{"formula": "RhO(hfac)* → Rh(hfac)* + O* (hfac = hexafluoroacetylacetonate) on Rh(211)", "case": "hfac: hexafluoroacetylacetonate", "xc": "harmonic transition-state theory on r2SCAN+rVV10//rev-vdW-DF2", "remark": "the same calculation in rev-vdW-DF2 missed its lab check on barriers; the slab's lower magnetic state isn't used", "log10 of the rate constant of the forward reaction in s⁻¹ at 200 °C": 7.2, "log10 of the rate constant of the forward reaction in s⁻¹ at 300 °C": 8.4, "log10 of the rate constant of the forward reaction in s⁻¹ at 400 °C": 9.2, "log₁₀(k_−1/s⁻¹), reverse step, per site with θ = 1 for each reacting adsorbate, T = 300 °C": 9.0}
{"formula": "HF* + O* → OH* + F* on Ir(100)", "xc": "harmonic transition-state theory on RPBE//rev-vdW-DF2", "remark": "no saddle was found on the path", "lg(k_f/s⁻¹) at 200 °C, site-normalised, unit coverages": 12.0, "lg(k_f/s⁻¹) at 300 °C, site-normalised, unit coverages": 11.7, "lg(k_f/s⁻¹) at 400 °C, site-normalised, unit coverages": 11.5}